{"formula": "tetragonal Zn4NbZr5", "sg": "No. 123", "xc": "r2SCAN", "field gradient Vzz (Nb) [×10²¹ V/m²]": 6.63, "field gradient's asymmetry (Nb)": 0.00, "quadrupole coupling size (Nb) [MHz]": 51.3, "highest NQR line (Nb) [MHz]": 8.55}
{"formula": "hexagonal Nb4C2BiS", "sg": "No. 187", "xc": "r2SCAN", "field gradient Vzz (S) [×10²¹ V/m²]": 2.41, "field gradient's asymmetry (S)": 0.00, "quadrupole coupling size (S) [MHz]": 4.05, "highest NQR line (S) [MHz]": 2.03}
{"formula": "monoclinic Ba2SiS4 (barium thiosilicate)", "sg": "No. 14", "xc": "r2SCAN+rVV10", "field gradient Vzz (Si) [×10²¹ V/m²]": -0.67, "field gradient's asymmetry (Si)": 0.57}
{"formula": "rhombohedral UFrCl6", "sg": "No. 166", "xc": "r2SCAN+U", "field gradient Vzz (Fr) [×10²¹ V/m²]": -1.12, "field gradient's asymmetry (Fr)": 0.00, "field gradient Vzz (Cl) [×10²¹ V/m²]": 5.67, "field gradient's asymmetry (Cl)": 0.31, "quadrupole coupling size (Cl) [MHz]": 11.2, "highest NQR line (Cl) [MHz]": 5.69}
{"formula": "rhombohedral GaCoLa2O6", "sg": "No. 148", "xc": "r2SCAN+U", "field gradient Vzz (La) [×10²¹ V/m²]": 6.06, "field gradient's asymmetry (La)": 0.04, "quadrupole coupling size (La) [MHz]": 30.2, "highest NQR line (La) [MHz]": 6.47, "field gradient Vzz (Co) [×10²¹ V/m²]": -0.36, "field gradient's asymmetry (Co)": 0.01}
{"formula": "Ca2CoWO6", "sg": "P21/c", "xc": "r2SCAN+U", "field gradient Vzz (Ca) [×10²¹ V/m²]": -2.17, "field gradient's asymmetry (Ca)": 0.29, "quadrupole coupling size (Ca) [MHz]": 2.14, "highest NQR line (Ca) [MHz]": 0.456, "field gradient Vzz (Co) [×10²¹ V/m²]": 10.0, "field gradient's asymmetry (Co)": 0.31}
{"formula": "tetragonal NbZr2HfO", "sg": "No. 123", "xc": "r2SCAN", "field gradient Vzz (O) [×10²¹ V/m²]": -0.32, "field gradient's asymmetry (O)": 0.00, "quadrupole coupling size (O) [MHz]": 0.198, "highest NQR line (O) [MHz]": 0.059}
{"formula": "monoclinic AgH2F3", "sg": "No. 15", "xc": "r2SCAN", "field gradient Vzz (Ag) [×10²¹ V/m²]": 5.87, "field gradient's asymmetry (Ag)": 0.13, "field gradient Vzz (H) [×10²¹ V/m²]": 1.64, "field gradient's asymmetry (H)": 0.08, "quadrupole coupling size (H) [MHz]": 0.113, "highest NQR line (H) [MHz]": 0.087}
{"formula": "NbMoCo6", "sg": "P-6m2", "xc": "r2SCAN", "field gradient Vzz (Nb) [×10²¹ V/m²]": -2.00, "field gradient's asymmetry (Nb)": 0.00, "quadrupole coupling size (Nb) [MHz]": 15.5, "highest NQR line (Nb) [MHz]": 2.58, "field gradient Vzz (Mo) [×10²¹ V/m²]": -2.15, "field gradient's asymmetry (Mo)": 0.00}
{"formula": "monoclinic Sn5CaTe6", "sg": "No. 12", "xc": "r2SCAN+rVV10", "field gradient Vzz (Ca) [×10²¹ V/m²]": -0.013, "field gradient's asymmetry (Ca)": 0.47, "quadrupole coupling size (Ca) [MHz]": 0.013, "highest NQR line (Ca) [MHz]": 0.003}
{"formula": "monoclinic MnCuRb2I6", "sg": "No. 8", "xc": "r2SCAN+U+rVV10", "field gradient Vzz (Cu) [×10²¹ V/m²]": 2.83, "field gradient's asymmetry (Cu)": 0.62, "quadrupole coupling size (Cu) [MHz]": 15.0, "highest NQR line (Cu) [MHz]": 7.99, "field gradient Vzz (Mn) [×10²¹ V/m²]": 3.58, "field gradient's asymmetry (Mn)": 0.13}
{"formula": "monoclinic CeSrNa2Te4", "sg": "No. 10", "xc": "r2SCAN+rVV10", "field gradient Vzz (Sr) [×10²¹ V/m²]": 1.49, "field gradient's asymmetry (Sr)": 0.58, "quadrupole coupling size (Sr) [MHz]": 11.0, "highest NQR line (Sr) [MHz]": 1.78}
{"formula": "rhombohedral AuBiSeS", "sg": "No. 160", "xc": "r2SCAN+rVV10", "field gradient Vzz (S) [×10²¹ V/m²]": 3.99, "field gradient's asymmetry (S)": 0.00, "quadrupole coupling size (S) [MHz]": 6.70, "highest NQR line (S) [MHz]": 3.35}
{"formula": "tetragonal PbIn2La", "sg": "No. 123", "xc": "r2SCAN", "field gradient Vzz (La) [×10²¹ V/m²]": 0.70, "field gradient's asymmetry (La)": 0.00, "quadrupole coupling size (La) [MHz]": 3.51, "highest NQR line (La) [MHz]": 0.752, "field gradient Vzz (In) [×10²¹ V/m²]": 9.57, "field gradient's asymmetry (In)": 0.36}
{"formula": "Ba2CaAl2Sb4", "sg": "C2/m", "xc": "r2SCAN+rVV10", "field gradient Vzz (Ba) [×10²¹ V/m²]": -1.43, "field gradient's asymmetry (Ba)": 0.32, "quadrupole coupling size (Ba) [MHz]": 8.14, "highest NQR line (Ba) [MHz]": 4.14, "field gradient Vzz (Ca) [×10²¹ V/m²]": 3.00, "field gradient's asymmetry (Ca)": 0.04}
{"formula": "monoclinic Ru2Sb3As", "sg": "No. 6", "xc": "r2SCAN", "field gradient Vzz (As) [×10²¹ V/m²]": -16.3, "field gradient's asymmetry (As)": 0.30, "quadrupole coupling size (As) [MHz]": 122, "highest NQR line (As) [MHz]": 62.0}